First-principles data

Calculations on Si on N's site at the intrinsic stacking fault on (111) in gallium nitride (GaN) [F-43m] (q = -1) with r²SCAN yield a distance from Si to its nearest atom (on the site nearest the fault plane) of 2.189 Å and a distance from Si to its nearest atom (far from the fault) of 2.188 Å.